First-principles data

compound & case & functional & remark & result \\
\hline
thermal ALD, film: CoAl, starting surface: CoAl(110), mixed Al/Co termination, pulse sequence: Co(CO)₃(NO), AlI₃, H₂ & doses: 10 Pa for 2 s then 100 Pa for 10 s then 100 Pa for 10 s, with 5 s purges & a mean-field microkinetic model on optB88-vdW//rev-vdW-DF2 (worse than guessing on published processes) & this model missed its lab check; growth from the precursor alone may be false; the model has no sink for the precursor's carbon, so any that stays limits growth; saturation is unsure, as dense layers rebuild the surface; no growth of CoAl, with solid AlN favoured; that may be false, as this functional puts deposition too far uphill; not yet steady & net number of Al atoms deposited per unit area per cycle at 100 °C 0.00 atoms/nm²; net number of Co atoms deposited per unit area per cycle at 100 °C 0.00 atoms/nm²; net number of Al atoms deposited per unit area per cycle at 200 °C 0.00 atoms/nm²; net number of Co atoms deposited per unit area per cycle at 200 °C 0.039 atoms/nm² \\
thermal ALD of Al3Ti on Al-terminated Al3Ti(110) from Ti(N(CH3)2)3Cp, then Al(CH3)3 & doses: 10 Pa for 2 s then 100 Pa for 10 s, with 5 s purges & a mean-field microkinetic model on RPBE//rev-vdW-DF2 (worse than guessing on published processes) & this model missed its lab check; the model has no sink for the precursor's carbon, so any that stays limits growth; saturation is unsure, as dense layers rebuild the surface; no growth of Al3Ti, with solid TiC favoured; that may be false, as this functional puts deposition too far uphill & net number of Al atoms deposited per unit area per cycle at 100 °C 0.00 atoms/nm²; net number of Ti atoms deposited per unit area per cycle at 100 °C 0.00 atoms/nm²; net number of Al atoms deposited per unit area per cycle at 200 °C 0.00 atoms/nm²; net number of Ti atoms deposited per unit area per cycle at 200 °C 0.00 atoms/nm² \\
thermal ALD of Al3Ta on Al-terminated Al3Ta(110) from Ta((CH3)3CN)(N(CH3)2)3, then Al(CH3)2Cl, then H2 & doses: 10 Pa for 2 s then 100 Pa for 10 s then 100 Pa for 10 s, with 5 s purges & a mean-field microkinetic model on optB88-vdW//rev-vdW-DF2 (worse than guessing on published processes) & this model missed its lab check; growth from the precursor alone may be false; the model has no sink for the precursor's carbon, so any that stays limits growth; no growth of Al3Ta, with solid AlN favoured; that may be false, as this functional puts deposition too far uphill; not yet steady & net number of Al atoms deposited per unit area per cycle at 300 °C -0.12 atoms/nm²; net number of Ta atoms deposited per unit area per cycle at 300 °C 0.0057 atoms/nm² \\
thermal atomic layer deposition of TiAl on Al-terminated γ-TiAl(110) using Ti(N(CH₃)₂)4 followed by AlCl₃ and then H₂ & doses: 10 Pa for 2 s then 100 Pa for 10 s then 100 Pa for 10 s, with 5 s purges & a mean-field microkinetic model on optB88-vdW//rev-vdW-DF2 (worse than guessing on published processes) & this model missed its lab check; the model has no sink for the precursor's carbon, so any that stays limits growth; saturation is unsure, as dense layers rebuild the surface; no growth of TiAl, with solid TiC favoured; that may be false, as this functional puts deposition too far uphill; not yet steady & net number of Al atoms deposited per unit area per cycle at 200 °C -0.017 atoms/nm²; net number of Ti atoms deposited per unit area per cycle at 200 °C -0.017 atoms/nm² \\
thermal ALD of NiAl on Al/Ni-terminated NiAl(110) from Ni(iPr-dad)2, then Al(N(CH3)2)3, then H2 & doses: 10 Pa for 2 s then 100 Pa for 10 s then 100 Pa for 10 s, with 5 s purges, iPr-dad: 1,4-diisopropyl-1,4-diazabutadiene & a mean-field microkinetic model on rev-vdW-DF2 (worse than guessing on published processes) & this model missed its lab check; the model has no sink for the precursor's carbon, so any that stays limits growth; the cycles deposit an excess of the co-reactant's metal, off the film's composition; the co-reactant alone keeps depositing its own metal & net number of Al atoms deposited per unit area per cycle at 400 °C 2100 atoms/nm²; net number of Ni atoms deposited per unit area per cycle at 400 °C 0.56 atoms/nm² \\
thermal ALD of RuAl on Al-terminated RuAl(100) from [RuCl2(CO)3]2, then Al(CH3)3, then H2 & doses: 10 Pa for 2 s then 100 Pa for 10 s then 100 Pa for 10 s, with 5 s purges & a mean-field microkinetic model on r²SCAN+rVV10//rev-vdW-DF2 (worse than guessing on published processes) & this model missed its lab check; growth from the precursor alone may be false; the model has no sink for the precursor's carbon, so any that stays limits growth; no growth of RuAl, with solid Al2O3 favoured; that may be false, as this functional puts deposition too far uphill; the co-reactant alone keeps depositing its own metal; not yet steady & net number of Al atoms deposited per unit area per cycle at 400 °C 0.11 atoms/nm²; net number of Ru atoms deposited per unit area per cycle at 400 °C 0.0089 atoms/nm² \\
thermal ALD of IrAl on Al/Ir-terminated IrAl(110) from Ir(EtCp)(cod), then Al(CH3)3 & doses: 10 Pa for 2 s then 100 Pa for 10 s, with 5 s purges, cod: 1,5-cyclooctadiene & a mean-field microkinetic model on rev-vdW-DF2 (worse than guessing on published processes) & this model missed its lab check; the model has no sink for the precursor's carbon, so any that stays limits growth; no growth of IrAl, with solid C favoured; that may be false, as this functional puts deposition too far uphill & net number of Al atoms deposited per unit area per cycle at 100 °C 0.00 atoms/nm²; net number of Ir atoms deposited per unit area per cycle at 100 °C 0.00 atoms/nm²; net number of Al atoms deposited per unit area per cycle at 200 °C 0.00 atoms/nm²; net number of Ir atoms deposited per unit area per cycle at 200 °C 0.00 atoms/nm²; net number of Al atoms deposited per unit area per cycle at 400 °C 0.024 atoms/nm²; net number of Ir atoms deposited per unit area per cycle at 400 °C 0.00 atoms/nm² \\
thermal-mode ALD of RhAl, step 1 RhH(PF₃)₄, step 2 Al(C₂H₅)₃, on the RhAl(110) growth surface with both Al and Rh in the terminating layer & doses: 10 Pa for 2 s then 100 Pa for 10 s, with 5 s purges & a mean-field microkinetic model on rev-vdW-DF2 (worse than guessing on published processes) & this model missed its lab check; growth from the precursor alone may be false; saturation is unsure, as dense layers rebuild the surface; no growth of RhAl, with solid C favoured; that may be false, as this functional puts deposition too far uphill & net number of Al atoms deposited per unit area per cycle at 100 °C 0.00 atoms/nm²; net number of Rh atoms deposited per unit area per cycle at 100 °C 0.00 atoms/nm² \\